| compound | case | method | remark | +2/+1 CTL referenced to the 4H-SiC VBM [eV] |
|---|---|---|---|---|
| C on Si's site near the interface of nitrided SiO2 on the polar faces of 4H-SiC | 0.7 Å deep on the 4H-SiC side of interface 1, nitrided SiO2/Si-face 4H-SiC(0001) | HSE06 | one site in one model; one charge is only metastable; this method missed its lab check | -0.45 |